Calculated properties

* Cs3B6H12Se4Br (space group P63mc), at 300 K: r²SCAN phonon frequency below which 50% of the heat is carried for a grain size of 100 nm 27 cm-1, phonon frequency below which 90% of the heat is carried for a grain size of 100 nm 53 cm-1
* half-Heusler BiHoNi, conduction-band electrons: HSE maximum PF/τ at room temperature 21 ×10¹⁰ W/(m K² s), maximum PF/τ at 600 K 51 ×10¹⁰ W/(m K² s), maximum PF/τ at 900 K 86 ×10¹⁰ W/(m K² s)
* scheelite-type SrMoO4 (space group I41/a): r²SCAN electronic dielectric constant 3.46, ionic dielectric constant ε_ion 5.77, index of refraction 1.86, birefringence 0.002, sub-gap reflectivity R 0.090, αe 9.43 Å³ per formula unit; vs experiment: refractive index 1.91 (at 589 nm)
* stannite CuInS4Zn2 (space group I-42m): r²SCAN 1D RMS atomic displacement (S, 0 K) 5.0 pm, 1D RMS atomic displacement (S, 300 K) 9.1 pm, 1D RMS atomic displacement (Cu, 0 K) 5.3 pm, 1D RMS atomic displacement (Cu, 300 K) 12.3 pm, 1D RMS atomic displacement (Zn, 0 K) 4.8 pm, 1D RMS atomic displacement (Zn, 300 K) 10.4 pm
* CuHo2O14S2Te2 (space group P-1): r²SCAN rms displacement of Te along the a axis at 298 K 0.071 Å, √⟨u_b²⟩ of Te at 298 K 0.081 Å, r.m.s. amplitude of thermal vibration of Te along the c-axis at T = 298 K 0.078 Å, rms displacement of S along the a axis at 298 K 0.083 Å, √⟨u_b²⟩ of S at 298 K 0.077 Å, r.m.s. amplitude of thermal vibration of S along the c-axis at T = 298 K 0.078 Å
* F12Fr2Ga3K (space group R-3m): r²SCAN (remark: has imaginary modes; without LO-TO splitting) highest-frequency Γ mode without LO–TO splitting 595 cm-1
* BaDy2PdO5 (space group P4/mbm): r²SCAN % change in a per 1% change in cell volume 0.36, Δc/c (%) per 1% ΔV/V 0.28
* N3PSr2 (space group Cmce): r²SCAN (remark: without LO-TO splitting) highest-frequency Γ mode without LO–TO splitting 1001 cm-1
* D03 Ta3W (space group Fm-3m): r²SCAN mean linear expansion coefficient α at 1000 K 6.6 ppm/K, mean linear expansion coefficient α at 1300 K 6.7 ppm/K
* inverse spinel magnesium gallium oxide (space group P4122): r²SCAN (remark: signs depend on the cell's orientation) purely electronic Pockels coefficient r41 0.00 pm/V
* AgGaSe4Zn2 (space group Pm): r²SCAN + spin-orbit coupling (remark: The undoped crystal's own electrons and holes change the coefficient by 10 μV/K or more up to 10¹⁹ per cm³ at 300 K, up to 10²⁰ at 600 K and up to 10²⁰ at 900 K, and the second set's often at heavier doping and lower temperature too. Those values, of which some even have their sign reversed, hang on the gap, and on giving electrons and holes the same relaxation time. r2SCAN usually makes a gap too narrow. HSE06 gives these bands a gap of 0.53 eV) undoped electrical conductivity over relaxation time along the third principal axis at room temperature 0.28 ×10¹⁸ per Ω m s, undoped electrical conductivity over relaxation time along the third principal axis at 600 K 1.0 ×10¹⁸ per Ω m s, undoped electrical conductivity over relaxation time along the third principal axis at 900 K 2.0 ×10¹⁸ per Ω m s
* Cu3SSe2TaTe (space group Cm): r²SCAN (remark: signs depend on the cell's orientation) ionic contribution to the Pockels coefficient r13 -0.16 pm/V, ionic contribution to the Pockels coefficient r51 -0.15 pm/V, ionic contribution to the Pockels coefficient r21 -0.01 pm/V, ionic contribution to the Pockels coefficient r23 0.12 pm/V, ionic contribution to the Pockels coefficient r42 0.22 pm/V, ionic contribution to the Pockels coefficient r62 0.21 pm/V
* cubic F6InKRb2, positive charge carriers (holes): r²SCAN + spin-orbit coupling S at carrier concentration 1e+18 cm⁻³ and T = 600 K 847 μV K⁻¹, S at carrier concentration 1e+19 cm⁻³ and T = 600 K 649 μV K⁻¹, S at carrier concentration 1e+20 cm⁻³ and T = 600 K 450 μV K⁻¹, S at carrier concentration 1e+21 cm⁻³ and T = 600 K 250 μV K⁻¹
* Cr2O11Te4 (space group P21/c): r²SCAN+U and HSE06 (remark: has imaginary modes) electronic dielectric constant 4.10, index of refraction 2.03, birefringence 0.088, sub-gap reflectivity R 0.115, αe 31.3 Å³ per formula unit, wavenumber of the highest-lying longitudinal polar phonon 846 cm-1
* K4La3NpSe8 (space group R-3m): r²SCAN+rVV10 r.m.s. amplitude of thermal vibration of Se along the c-axis at T = 298 K 0.106 Å, root-mean-square displacement of selenium perpendicular to the c axis at 298 K 0.101 Å
* Ba3NbF10 (space group Cmcm), at 300 K: r²SCAN lattice thermal conductivity (kL) 1.3 W m⁻¹ K⁻¹, isotopically pure κph 1.3 W m⁻¹ K⁻¹, κL at 100 nm grain size 1.2 W m⁻¹ K⁻¹, phononic thermal diffusivity 0.57 mm²/s, CV 2.33 MJ/(m³ K), heat-capacity-weighted anharmonic phonon linewidth as a percentage of frequency 4.0
* BaGe3O9Sn (space group P-6c2): r²SCAN position of the strongest Raman peak 504 cm-1, percentage share of the strongest Raman line in the spectrum's area 32, Raman scattering efficiency of the most intense mode 92 ×10⁻⁹ per cm per sr, Raman efficiency (total) 290 ×10⁻⁹ per cm per sr, orientationally averaged clamped-ion permittivity 3.03
* LiEu2(CN2)I3 (space group Fd-3m): r²SCAN root-mean-square displacement of Li along one axis at 298 K 0.176 Å, root-mean-square displacement of Eu along one axis at 298 K 0.119 Å, root-mean-square displacement of C along one axis at 298 K 0.105 Å, root-mean-square displacement of N along one axis at 298 K 0.117 Å, root-mean-square displacement of I along one axis at 298 K 0.131 Å
* ZnIn4P4S (space group R3m): r²SCAN+rVV10 ΔHf -0.4 eV per atom
* Fe3Ga4 (space group C2/m), at 300 K: r²SCAN phonon frequency below which 50% of the heat is carried for a grain size of 100 nm 56 cm-1, phonon frequency below which 90% of the heat is carried for a grain size of 100 nm 182 cm-1
* Ga2O14P4Sr (space group P-1), conduction-band electrons: r²SCAN + spin-orbit coupling S at carrier concentration 1e+18 cm⁻³ and T = 600 K -496 μV K⁻¹, S at carrier concentration 1e+19 cm⁻³ and T = 600 K -300 μV K⁻¹, S at carrier concentration 1e+20 cm⁻³ and T = 600 K -126 μV K⁻¹
* NbO5Se (space group P1): r²SCAN+rVV10 and r²SCAN (remark: signs depend on the cell's orientation) piezo constant e31 0.37 C m⁻², piezo constant e32 -0.14 C m⁻², piezo constant e33 1.68 C m⁻², piezo constant e34 0.61 C m⁻², piezo constant e35 0.91 C m⁻², piezo constant e36 0.37 C m⁻²
* Ba3MoNb2O9 (space group P-3m1): r²SCAN+U V/N 14 Å^3/atom
* grumiplucite (Bi2HgS4): HSE06 + spin-orbit coupling intrinsic S at T = 900 K (DOS scattering model) -655 μV K⁻¹